First-principles data

With r²SCAN, we obtain for interstitial Ni in monoclinic HfO2 (P21/c) (net spin 0 μB at charge 0 and 1 μB at charge -1) (remark: one charge is never the lowest (negative U); one charge would lose its carrier to a band; such energies were too low in their lab check) a vertical electron photoionization energy of the defect in charge state -1 of 1.02 eV.
With HSE06 (relaxed in HSE06), we obtain for H_i in a-SnO2 (per-site values, averaged) (remark: a learned potential made the glass; not checked against measurements; some of its traps are shallow in r2SCAN, and may ionise in a larger cell) a relative energy of OH beside two trapped electrons with respect to the hydride (q = -1) of -1.30 eV.